Calculated properties

compound; symmetry; case; functional; remark; ΔE_sub [eV]
ordered MnClBr0.5I0.5; Cm; substitutional copper on the manganese site (next to 3 Br and 3 Cl), sublattice concentration 1/8; PET-OMat-S (machine-learned potential); doubtful: it includes the strain energy of another functional's geometry; 1.6
Ga4N2AsSb; P-4m2; substitutional tellurium on the antimony site, sublattice concentration 1/4; DFT-HSE06; doubtful; -0.3
rock-salt YN; -; substitutional gold on the yttrium site, sublattice concentration 1/16; DFT-PBEsol; -; 6.9
beta-HgS; -; substitutional germanium on the mercury site, sublattice concentration 1/16; DFT-PBEsol; -; 0.5
Sr3Pt4Al4; I-42m; Ge substituting for Al, 1 in 12; DFT-r2SCAN; -; 0.3
Ag2CdGeS4; Pna2_1; substitutional zinc on the cadmium site, sublattice concentration 1/4; r2SCAN+SOC; -; -0.2
InAsS3; -; substitutional silicon on the arsenic site in a sheet, sublattice concentration 1/4; MACE-MPA-0 (machine-learned potential); -; -0.4
MoSi2-type Ti2Pd; I4/mmm; substitutional silver on the titanium site, sublattice concentration 1/18; N12; doubtful: it includes the strain energy of another functional's geometry; 1.1
tetragonal SrHfO3; -; substitutional magnesium on the strontium site, sublattice concentration 1/6; r2SCAN+D3(BJ)-ATM; doubtful: the cell's symmetry or starting geometry may have kept it from a lower structure; 3.1
Mo3SnS6Se2; P3m1; N substituting for S (site 2 of 6), 1 in 18; rVV10; -; 2.0
In; I4/mmm; Ga substituting for In, 1 in 32; PET-MAD-S 1.6 (machine-learned potential); -; 0.3
NbSe2; P6_3/mmc; substitutional bismuth on the niobium site (site 2 of 2), sublattice concentration 1/12; vdW-DF3-opt2; -; 3.6
HfZrTaSe6; P3m1; Te substituting for Se (site 2 of 6), 1 in 24; rVV10; -; 0.9
Nb6WPd; I4/mmm; substitutional zirconium on the niobium site (next to 12 Nb, 1 Pd and 1 W), sublattice concentration 1/24; DFT-PBEsol; -; 0.3
ordered In0.5Ga0.5As; Pmm2; substitutional aluminum on the indium site (site 1 of 2), sublattice concentration 1/6; DFT-PBEsol; -; -0.5
VNb2TaC4; P4/mmm; substitutional tungsten on the niobium site, sublattice concentration 1/8; OFR2; doubtful: it includes the strain energy of another functional's geometry; 1.5
Hf4Zr3C3N4; Cm; substitutional boron on the carbon site (site 2 of 3), sublattice concentration 1/9; SevenNet-l3i5 (machine-learned potential); -; 0.8
Sn2TiO4; P4_2/mbc; substitutional tantalum on the tin site, sublattice concentration 1/8; r2SCAN+D3(BJ); doubtful: a missing or small moment may come from starting with too little spin, or none; 0.7
gray tin (Sn); -; calcium at a substitutional site, sublattice concentration 1/32; PET-OMat-S (machine-learned potential); -; 0.6
Y3IrRhPtZn3; P3; substitutional cobalt on the rhodium site, sublattice concentration 1/6; DFT-HSE06; -; 2.5
ScCuSnS3; P2_1/m; substitutional lead on the copper site, sublattice concentration 1/6; DFT-r2SCAN; doubtful: a label or description may not fit the structure that was computed; 1.5
Y3Sc2In3N8; Cm; Mg substituting for Sc (site 2 of 2), 1 in 4; PET-OMat-S+D3(BJ) (machine-learned potential); -; 3.1
W; Pm-3n; Sn substituting for W (14-fold site), 1 in 32; optB86b-vdW; doubtful: it includes the strain energy of another functional's geometry; 1.8
AgZn2AlO4; I-42m; Cl substituting for O, 1 in 20; r2SCAN+D3(BJ)-ATM; doubtful; 2.3
Au2AgSn; P4/mmm; substitutional cadmium on the silver site, sublattice concentration 1/8; TM; doubtful: it includes the strain energy of another functional's geometry; -0.1
Sn3PtS7Se; Cm; N substituting for S (site 4 of 5), 1 in 14; DFT-PBEsol; -; 2.8
BaLaAu2Zn2; P-3m1; substitutional aluminum on the zinc site, sublattice concentration 1/8; optPBE-vdW; doubtful: it includes the strain energy of another functional's geometry; 0.0
Sc6P2S3O; P-1; Se substituting for P, 1 in 6; DFT-HSE06; -; 0.3
B6P5Sb; Cm; substitutional sulfur on the phosphorus site (site 4 of 5), sublattice concentration 1/10; PBEsol+D3; doubtful: it includes the strain energy of another functional's geometry; 1.0
Mg2AuSn; P4/mmm; Ni substituting for Au, 1 in 8; r2SCAN+rVV10; -; 1.1
scheelite-type SrMoO4; I4_1/a; substitutional barium on the strontium site, sublattice concentration 1/8; r2SCAN+D3(BJ); -; 0.3
Mo3Ge4Si2; C2/m; As substituting for Ge (next to 3 Ge, 5 Mo and 2 Si), 1 in 12; DFT-r2SCAN; -; 0.2